Computed values

When Y3InN4 in Pm-3m, cubic is calculated with rev-vdW-DF2 (remark: doubtful: the pseudopotential, basis or grid may have caused an error), the ω_max(Γ) of the simulation cell is 483.0 cm^-1. When NaLiCdSiO4 in Pmm2, orthorhombic is calculated with DFT (PBEsol), the ω_max(Γ) of the simulation cell is 806.8 cm^-1. We ran DFT (PBEsol) on CsB3H3 in Fm-3m, cubic and found that its ω_max(Γ) of the simulation cell is 2495 cm^-1. When In2SeTe in Cm, monoclinic is calculated with PET-OMat-S+D3(BJ) (machine-learned potential), the ω_max(Γ) of the simulation cell is 207.5 cm^-1. When Pb2SeS in P4/mmm, tetragonal is calculated with MACE-MPA-0 (machine-learned potential), the ω_max(Γ) of the simulation cell is 94.21 cm^-1. When CsRb2Sn3I9 in P-3m1, trigonal is calculated with PET-OMAD-S (machine-learned potential), the ω_max(Γ) of the simulation cell is 130.8 cm^-1. We ran DFT (PBE) on K2TaNbO6 in Fm-3m, cubic and found that its ω_max(Γ) of the simulation cell is 866.4 cm^-1. When Zn2PBr in P2 is calculated with SevenNet-l3i5 (machine-learned potential), the ω_max(Γ) of the simulation cell is 357.5 cm^-1. We ran r2SCAN meta-GGA on Pb2TeSe in P4/mmm, tetragonal and found that its ω_max(Γ) of the simulation cell is 93.50 cm^-1. We ran MACE-MPA-0 (machine-learned potential) on Si3Ge5 in P-43m, cubic and found that its ω_max(Γ) of the simulation cell is 332.4 cm^-1 and its ΔH_mix from the Fd-3m end members Ge and Si is 16.76 meV per atom. We ran PET-MAD-S 1.6 (machine-learned potential) on a sheet of Hf3NbS8 and found that its ω_max(Γ) of the simulation cell is 367.4 cm^-1. We ran DFT (PBEsol) on rutile HfO2 in P42/mnm and found that its ω_max(Γ) of the simulation cell is 799.1 cm^-1.